LAK ΔSCF on r2SCAN geometries predicts that the nearest metal to an H on metal at interstitial H (charge -1) in amorphous InGaZnO4 (cooled at 3 K/ps) (remark: not checked against measurements; a learned potential made the glass; without the cell's charged background, about 0.2 eV higher per unit of positive charge; most sites include a lasting rearrangement of the glass; most sites probably have a lower form) has a Zn 2p XPS binding energy shift from the zinc average of the defect-free film, mean of the 10 sites coordinated to 3 O and 1 H of -0.05 eV and a Zn 2p XPS binding energy shift from the zinc average of the defect-free film, mean of the 5 sites coordinated to 4 O and 1 H of -0.12 eV.